{"compound": "gas-phase dissociative ionization e⁻ + V(tBu)Cl3 → V(tBu)Cl2⁺ + Cl + 2 e⁻", "method": "r²SCAN-D4//ωB97X-D3(BJ)", "remark": "not checked against measurements", "reaction threshold energy from thermochemistry at 0 K [eV]": 11.30}
{"compound": "gas-phase dissociative ionization e⁻ + Zr(NMe2)(OH)3 → Zr(OH)3⁺ + NMe2 + 2 e⁻", "method": "CCSD(T)//ωB97X-D3(BJ)", "remark": "not checked against measurements", "reaction threshold energy from thermochemistry at 0 K [eV]": 10.14}
{"compound": "electron-impact fragmentation of Cr(CO)4(PF3) gas into the anion Cr(CO)3(PF3)⁻ and the cation CO⁺", "method": "PBE0-D3(BJ)//ωB97X-D3(BJ)", "remark": "not checked against measurements", "reaction threshold energy from thermochemistry at 0 K [eV]": 13.78}
{"compound": "electron-impact cracking of Fe(CO)3(PF3) gas to Fe(CO)3⁺ + PF3 + 2e⁻", "method": "r²SCAN-D4//ωB97X-D3(BJ)", "remark": "not checked against measurements; a ground state's spin is unsure", "reaction threshold energy from thermochemistry at 0 K [eV]": 9.37}